First-principles data

Formula  Symmetry  System  Functional  ⟨mh*⟩ (HSE06) [m_0]
SnIn2Se4  Pnma  carriers: holes  HSE06 with spin-orbit coupling where it matters, averaged at 300 K, over all directions  1.52
BeZnTe2  P-4m2  -  HSE06 with spin-orbit coupling where it matters, averaged at 300 K, over all directions  0.41
Ga2SiS  I-42d  -  HSE06 with spin-orbit coupling where it matters, averaged at 300 K, over all directions  0.77
InZnAsSe  Pmn21  carriers: holes  HSE06 with spin-orbit coupling where it matters, averaged at 300 K, over all directions  0.34